{"compound": "baddeleyite-type hafnium oxide", "system": "substitutional strontium impurity at the hafnium site, net spin 0 μB at charge 0 and 1 μB at charge -1, in a metastable form at charge -1", "method": "r2SCAN meta-GGA", "remark": "one charge is never the lowest (negative U); the carrier changes its orbital on the way; one vibration describes it poorly; the host also self-traps holes; from an extrapolated curve; such barriers missed their lab check, and real ones can be far lower", "Marcus-theory energy barrier to hole capture, initial charge -1 [eV]": 0.67}
{"compound": "the reaction CH3C(O)NCH2* → CH3C(O)NCH* + H* on Ru(0001)", "method": "rev-vdW-DF2", "breaking C-H bond distance at the TS [angstrom]": 1.56, "magnitude of the imaginary vibrational wavenumber at the saddle point, slab kept rigid [1/cm]": 820, "Bader charge on the adsorbate in the transition state (net) [e]": -0.67, "zero-point energy correction to the forward activation energy [eV]": -0.15}
{"compound": "isolated neutral Pd–Cd atom pair", "system": "lowest electronic state found, relative to the separate atoms", "method": "scalar-relativistic ωB97M-V", "remark": "not checked against measurements", "two-body interaction energy at 0.8 Å separation [eV]": 603.9, "two-body interaction energy at 0.9 Å separation [eV]": 375.3, "two-body interaction energy at 1 Å separation [eV]": 242.8, "two-body interaction energy at 1.1 Å separation [eV]": 158.9, "two-body interaction energy at 1.2 Å separation [eV]": 104.5, "two-body interaction energy at 1.3 Å separation [eV]": 68.89}
{"compound": "hexagonal La2O3", "space_group": "P-3m1", "system": "Zr on La's site, net spin 0 μB at charge +1 and 1 μB at charge 0, in a metastable form at charge +1", "method": "r2SCAN meta-GGA", "remark": "the host also self-traps holes; such values missed their lab check", "0 K emission peak width (FWHM) for capture of a VBM hole by the 0 charge state [eV]": 0.48}
{"compound": "cubic Al2Ru3La5", "space_group": "No. 199", "system": "r2SCAN structure", "method": "HSE06 + Boltzmann transport with a constant mean free path", "remark": "the same calculation in r2SCAN missed its lab check", "295 K ordinary Hall coeff. (low field, − for electrons, + for holes) [×10⁻¹⁰ m³/C]": 3.72}
{"compound": "amorphous oxide with a metal composition of In:Ga:Zn = 1:1:4", "system": "Zn atom (bonded to 4 O; 3.88 Å from the defect) at interstitial H (charge -1; as H on metal; nearest metals Zn at 1.7 Å, Zn at 1.7 Å, In at 2.8 Å, Ga at 3.0 Å and Zn at 3.4 Å)", "method": "r2SCAN meta-GGA", "remark": "such values missed their lab check; a learned potential made the glass; usually not the lowest form at this charge; the sign means little, as η is near 1", "electric quadrupole interaction constant C_Q(⁶⁷Zn) [MHz]": 19.8, "quadrupolar asymmetry parameter ηQ": 0.94}
{"compound": "Al,Ga-codoped t-ZrO2 (P42/nmc) with 6.25% Al and 6.25% Ga on the cation sublattice and 3.12% of O sites vacant for charge compensation", "system": "stress-free, one quasi-random Zr28Al2Ga2O62 cell", "method": "r2SCAN+rVV10", "remark": "the tetragonal cell is distorted, and is tetragonal only on average", "mean Bader net atomic charge on aluminum [e]": 2.59, "mean Bader net atomic charge on zirconium [e]": 2.69, "mean Bader net atomic charge on gallium [e]": 2.00, "mean Bader net atomic charge on oxygen [e]": -1.36}
{"compound": "HCOOH* dissociation to COOH* + H* at the (0001) surface of cobalt", "method": "RPBE//rev-vdW-DF2", "remark": "not checked against measurements", "reaction energy for separately adsorbed reactants and products [eV]": -0.12}
{"compound": "P42/nmc tetragonal Hf0.5Zr0.5O2 containing 6.25% germanium and 6.25% titanium on the metal sites", "system": "stress-free, one quasi-random Hf14Zr14Ge2Ti2O64 cell", "method": "r2SCAN+rVV10", "volume per cation site [Å3]": 33.09}
{"compound": "the reaction MoO2Br2* → MoOBr2* + O* on Mo(110) precovered with 10.7 Si per nm²", "system": "1.12 nm² cell", "method": "harmonic transition-state theory on optB88-vdW//rev-vdW-DF2", "remark": "the same calculation in rev-vdW-DF2 missed its lab check on clean surfaces' barriers; the barrier may be far too high, as the path may not begin at the reactant's lowest pose; only an estimate, as no saddle converged; may be too fast, as any rise to the separated fragments isn't counted", "log10 of the reaction probability per incident gas molecule at 300 °C": 0.0}
{"compound": "RuCl(OH)⁺ + Cl + 2e⁻ channel in electron ionization of gaseous RuCl2(OH)", "method": "r2SCAN-D4//ωB97X-D3(BJ)", "remark": "not checked against measurements; a ground state's spin is unsure", "minimum energy thermochemically required for the reaction at 0 K [eV]": 11.92}
{"compound": "bare platinum(111)", "system": "HfCl4 adsorbed on a full inhibitor layer of 3-hexyne (bound by hexyne → C6H9* + ½ H2; 3.0 per nm²), less one molecule per cell,, 1.67 nm² cell, gas at 10 Pa", "method": "transition-state theory on rev-vdW-DF2//r2SCAN+rVV10", "remark": "not checked against measurements; with estimated vibrations", "log10(θ) at adsorption-desorption equilibrium for the intact molecule, 250 °C, reactions ignored": -3.2}
{"compound": "S-decorated O vacancy near the interface of amorphous Al2O3 on amorphous InGa3Zn2O8", "system": "0.7 Å into the amorphous Al2O3 from interface 1", "method": "HSE06 hybrid DFT", "remark": "one site in one model; this method missed its lab check", "A_iso(33S) of the atom with the highest spin population, q = +1 [MHz]": 38.2}
{"compound": "silicon", "space_group": "No. 227", "system": "ordered alloy with titanium at a site fraction x = 1/16 on the silicon sublattice, neutral Si15Ti cell of symmetry F-43m, in shear on (111) along [11-2], other stresses relaxed", "method": "r2SCAN meta-GGA", "remark": "on a k-mesh that may miss the band edges", "calculated HOMO–LUMO gap under 0% shear strain (zero if the impurity introduces free carriers) [eV]": 0.61, "calculated HOMO–LUMO gap under 1.4% shear strain (zero if the impurity introduces free carriers) [eV]": 0.57, "calculated HOMO–LUMO gap under 3.5% shear strain (zero if the impurity introduces free carriers) [eV]": 0.48, "calculated HOMO–LUMO gap under 7% shear strain (zero if the impurity introduces free carriers) [eV]": 0.31, "calculated HOMO–LUMO gap under 10.5% shear strain (zero if the impurity introduces free carriers) [eV]": 0.11, "calculated HOMO–LUMO gap under 14% shear strain (zero if the impurity introduces free carriers) [eV]": 0.00}
{"compound": "BN", "space_group": "F-43m", "system": "interstitial W", "method": "r2SCAN with HSE06 band edges", "remark": "a lower state may be missing", "highest stable defect charge state [e]": 3}
{"compound": "HfSi", "space_group": "Pnma", "system": "(201) surface, outer planes as cut: HfSi/Hf/Hf/HfSi at depths of 0.0/0.6/0.7/1.3 Å, axes: 6.9 × 3.8 × 5.2 Å", "method": "rev-vdW-DF2", "remark": "not checked against measurements", "E_vac − EF [eV]": 4.22}